Simulation summary

Q: What does r2SCAN give for Mg5Bi (R32, rhombohedral)?
A: The orbital-resolved DOS at E_F for Bi 6s (eV⁻¹ per Bi atom) is 0.012 and the orbital-resolved DOS at E_F for Bi 6p (eV⁻¹ per Bi atom) is 0.54.

Q: What does r2SCAN give for Rh2Ge (Fm-3m, cubic)?
A: The orbital-resolved DOS at E_F for Rh 4d (eV⁻¹ per Rh atom) is 0.66, the orbital-resolved DOS at E_F for Ge 4s (eV⁻¹ per Ge atom) is 0.11 and the orbital-resolved DOS at E_F for Ge 4p (eV⁻¹ per Ge atom) is 0.19.

Q: What does r2SCAN give for Y2HfAg (P4/mmm, tetragonal)?
A: The orbital-resolved DOS at E_F for Y 4d (eV⁻¹ per Y atom) is 0.89, the orbital-resolved DOS at E_F for Hf 5d (eV⁻¹ per Hf atom) is 1.20 and the orbital-resolved DOS at E_F for Ag 4d (eV⁻¹ per Ag atom) is 0.035.

Q: What does r2SCAN+rVV10 give for Cu3Sc4Te8 (Imm2, orthorhombic)?
A: The orbital-resolved DOS at E_F for Cu 3d (eV⁻¹ per Cu atom) is 0.20, the orbital-resolved DOS at E_F for Sc 3d (eV⁻¹ per Sc atom) is 0.11, the orbital-resolved DOS at E_F for Te 5s (eV⁻¹ per Te atom) is 0.003 and the orbital-resolved DOS at E_F for Te 5p (eV⁻¹ per Te atom) is 0.30.

Task: estimate the r2SCAN result for Sc3Mo2Si3 (P63/mcm, hexagonal).
Answer: orbital-resolved DOS at E_F for Sc 3d (eV⁻¹ per Sc atom) 0.55, orbital-resolved DOS at E_F for Mo 4d (eV⁻¹ per Mo atom) 0.69 and orbital-resolved DOS at E_F for Si 3p (eV⁻¹ per Si atom) 0.10

Q: What does r2SCAN give for Sr2CaBiO6 (C2/m)?
A: The orbital-resolved DOS at E_F for Sr 4d (eV⁻¹ per Sr atom) is 0.046, the orbital-resolved DOS at E_F for Ca 3d (eV⁻¹ per Ca atom) is 0.045, the orbital-resolved DOS at E_F for Bi 6s (eV⁻¹ per Bi atom) is 0.001, the orbital-resolved DOS at E_F for Bi 6p (eV⁻¹ per Bi atom) is 0.006 and the orbital-resolved DOS at E_F for O 2p (eV⁻¹ per O atom) is 0.90.

Q: What does r2SCAN give for GaZr4N3 (P63/mmc, hexagonal)?
A: The orbital-resolved DOS at E_F for Ga 4s (eV⁻¹ per Ga atom) is 0.024, the orbital-resolved DOS at E_F for Ga 4p (eV⁻¹ per Ga atom) is 0.15, the orbital-resolved DOS at E_F for Zr 4d (eV⁻¹ per Zr atom) is 0.38 and the orbital-resolved DOS at E_F for N 2p (eV⁻¹ per N atom) is 0.061.

Task: estimate the r2SCAN+rVV10 result for Tl3CuTe2Se6 (C2/m, monoclinic).
Answer: orbital-resolved DOS at E_F for Tl 6s (eV⁻¹ per Tl atom) 0.017, orbital-resolved DOS at E_F for Tl 6p (eV⁻¹ per Tl atom) 0.012, orbital-resolved DOS at E_F for Cu 3d (eV⁻¹ per Cu atom) 0.15, orbital-resolved DOS at E_F for Te 5s (eV⁻¹ per Te atom) 0.001, orbital-resolved DOS at E_F for Te 5p (eV⁻¹ per Te atom) 0.031 and orbital-resolved DOS at E_F for Se 4p (eV⁻¹ per Se atom) 0.054